Simulation summary

r²SCAN run on KF3 in R-3m finished: formation energy = -1.52 eV atom⁻¹
r²SCAN run on Co3Be2B4 in P6/mmm finished: ρ_calc = 5.82 g cm⁻³, cohesive energy E_c = 5.37 eV atom⁻¹, density of states at the Fermi energy = 0.17 per eV per atom
PBE run on BaFeO2F in P4/mmm finished: formation energy = -2.26 eV atom⁻¹
r2SCAN+U run on F17 Mn6 Rb5 in Immm, #71 finished: V/N = 16.1 A^3/atom
PBEsol run on Be3 Cu1 Na2 P3 in R3m, #160 finished: net magnetic moment μ = 0.00 μB per atom
r2SCAN+U+rVV10 run on iron(III) iodide (FeI₃) in C2/m, #12 finished: theoretical minimum direct band gap = 1.40 eV
r²SCAN run on Mn1 Ni2 Si3 Ta3 in Amm2, #38 (remark: the magnetic order is undecided) finished: net magnetic moment μ = 0.19 μB per atom
HSE06 run on ordered Sr₀.₅Ca₀.₅SiN₂ in P1̄, #2 finished: theoretical E_gap = 4.68 eV
r²SCAN run on Sc3Pt4Si4 in Immm finished: formation energy = -1.15 eV atom⁻¹
r2SCAN+rVV10 run on As3 Na1 Zn4 in Amm2, #38 finished: incompressibility = 41 GPa
PBE run on Cs3 S4 V1 in Cmc2₁, #36 finished: formation energy = -1.21 eV atom⁻¹
r²SCAN run on NiH in Pm-3m finished: V/N = 7.1 A^3/atom